Calculated properties

Formula & System & Theory & Remark & E_act vs. separately adsorbed reactants [eV] \\
\hline
reaction Rh(acac)* + H* → Rh* + Hacac* on Rh(100) & Hacac: acetylacetone (enol), acac: acetylacetonate & rev-vdW-DF2 & this method missed its lab check & 1.16 \\
elementary step MoO2Br2(ads) + Si(ads) → MoO2Br(ads) + SiBr(ads) on Si-terminated tetragonal MoSi2(112) at a precoverage of 16.9 Si nm⁻² & cell cross-section 1.24 nm^2 & r2SCAN+rVV10//rev-vdW-DF2 & the same calculation in rev-vdW-DF2 missed its lab check on clean surfaces' barriers; the surface itself rearranges; the layer rearranges into a lower form than its reference; the layer has a lower arrangement that the search missed & 0.91 \\
the reaction cyclo[CCCH2CH2CCCHCH]* + O* → cyclo[CCCH2CHCCCHCH]* + OH* on Ir(100) & - & RPBE//rev-vdW-DF2 & - & 1.27 \\
step MoO2Br2* + B* → MoO2Br* + BBr* on Mo(321) with a preadsorbed B coverage of 16.2 nm⁻² & cell cross-section 1.11 nm^2 & RPBE//rev-vdW-DF2 & it may split as it lands; the search may have missed a lower arrangement of the layer & 1.02 \\
reaction Ru(acac)2(CO)2* + O* → Ru(acac)2(CO)* + CO2* on Ru(0001) precovered with 7.5 O per nm² & 1.59 nm² cell, acac: acetylacetonate & RPBE//rev-vdW-DF2 & only an estimate, as no saddle converged & 2.09 \\